We ran PET-OMat-S (machine-learned potential) on Si8C6SnGe in #6 and found that its cell volume per atom is 12.9 A^3/atom.